Simulation summary

compound & case & theory & remark & ⁷¹Ga quadrupole coupling C_Q (eQV_zz/h) [MHz] & ηQ \\
\hline
melt-quenched amorphous InGaZnO4 (quench rate 270 K/ps) & Ga atom (neighbours O at 1.81, 1.82, 1.84 and 1.93 Å; nearest metal Ga at 2.90 Å; 2.45 Å from the defect) at interstitial H (charge +1; as a hydroxyl; nearest metals Ga at 2.5 Å, Zn at 2.5 Å, Ga at 2.7 Å, Ga at 3.4 Å and In at 3.4 Å) & HSE06 on r²SCAN geometries & such values missed their lab check; a learned potential made the glass & 26.3 & 0.57 \\